Computed values

Within HSE06, CuZn5 [R32, #155] is found to have an E_form of -0.06 eV per atom.

In3Ga2As2P3 [R3m, #160] was studied in PET-MAD-S 1.6+D3(BJ) (machine-learned potential), where its E_form equals -0.36 eV per atom.

InSnO3 [P-31m, #162] was studied in optPBE-vdW, where its E_form equals -1.54 eV per atom.

YCuAl [C2/m, #12] was studied in HSE06 (remark: doubtful: it includes the strain energy of another functional's geometry), where its E_form equals -0.45 eV per atom.

Li2Sn2BrCl5 [P1, #1] was studied in PBEsol, where its E_form equals -1.35 eV per atom.

Ta2RhPd [P4/mmm, #123] was studied in r2SCAN, where its E_form equals -0.39 eV per atom.

Within RPA@r2SCAN, YScRhNi [F-43m, #216] is found to have an E_form of -0.65 eV per atom.

Within LDA, AgInTe2O8 [C2/m, #12] (remark: doubtful: it includes the strain energy of another functional's geometry) is found to have an E_form of -1.07 eV per atom.

MgAgI3 [R-3, #148] was studied in PET-MAD-S 1.6 (machine-learned potential), where its E_form equals -0.98 eV per atom.

Ag2CuSn [Amm2, #38] was studied in SG4, where its E_form equals 0.12 eV per atom.

YLaInSn [F-43m] was studied in BEEF-vdW, where its E_form equals -0.55 eV per atom.

Within HSE06, Ca2AgIn [P4/mmm, #123] (remark: doubtful: it includes the strain energy of another functional's geometry) is found to have an E_form of -0.36 eV per atom.